We ran r2SCAN+rVV10 on a 4-atom Cu cluster on Si(100)-(2×1), with one OH and one H on each dimer, and every OH on the same side of the row (lowest flat-lying form) (remark: an atom lies within the surface; the flat form isn't level) and found that its shortest Cu-Cu distance within the cluster is 2.27 Å, its shortest distance to a surface H atom is 1.63 Å, its net Hirshfeld spin moment on the cluster is 0.0 μB and its adhesion energy against the free cluster frozen in this shape (positive if bound) is 4.86 eV. We ran DFT (PBEsol) on a supported Cu_4 cluster on bare TiN(111), Ti-terminated (minimum-energy piled-up or vertical arrangement) (remark: the slab's magnetism may be an artefact) and found that its shortest Cu-Cu distance within the cluster is 2.37 Å, its shortest distance to a surface Ti atom is 2.48 Å, its net Bader charge on the cluster is -1.79 e, its net Hirshfeld spin moment on the cluster is 0.0 μB and its adhesion energy against the free cluster frozen in this shape (positive if bound) is 8.92 eV.